We ran r2SCAN+rVV10 on the reaction Mo(NMe2)4 → C8H23MoN4* + H* (by C-H scission; Mo(NMe2)4 = tetrakis(dimethylamido)molybdenum) at a full inhibitor layer of aniline (bound by aniline → C6H6N* + ½ H2; 2.7 per nm²), less one molecule per cell, on bare W(110) (1.48 nm² cell) (remark: not checked against measurements) and found that its reaction energy with the products still adsorbed, referenced to the separated reactants is -1.70 eV.
We ran optB88-vdW//r2SCAN+rVV10 on the reaction MoF5* + H2 → MoHF4* + HF on amorphous WO3 with 4.1 OH per nm² (a model of tungsten's native oxide), carrying the product of MoF6 → MoF5* + F* (1.46 nm² of surface per supercell) (remark: not checked against measurements; one patch of a glass that a learned potential made; the precursor's own reaction is doubtful) and found that its overall reaction energy, separated reactants to separated products is 1.07 eV and its ΔE_rxn (separated reactants → separated products, surface annealed) is 0.98 eV.
We ran rev-vdW-DF2//r2SCAN+rVV10 on the reaction Ta(NMe2)5 → Ta(NMe2)4* + NMe2* (Ta(NMe2)5 = pentakis(dimethylamido)tantalum) at a full inhibitor layer of acetic acid (bound by AcOH → C2H3O2* + ½ H2; 5.2 per nm²), less one molecule per cell, on clean c-TaN(100), distorted (1.54 nm² of surface per supercell) (remark: not checked against measurements; a product has no bond to the surface, and might desorb; its electronic state is in doubt; the ideal slab's distortion is peculiar to this cell) and found that its reaction energy with the products still adsorbed, referenced to the separated reactants is -0.47 eV.
When the reaction O-H* + Mo(NtBu)2(NMe2)2 → O-Mo(NtBu)2(NMe2)* + HNMe2 (with further changes of bonds; Mo(NtBu)2(NMe2)2 = bis(tert-butylimido)bis(dimethylamido)molybdenum) on TiN(111), with a full layer of O in the places of the next N, and H on one O in three (1.62 nm² cell) is calculated with r2SCAN+rVV10 (remark: not checked against measurements; a structure isn't fully relaxed; other bonds change too), the reaction energy with the products still adsorbed, referenced to the separated reactants is -2.66 eV and the by-product desorption energy is 0.63 eV.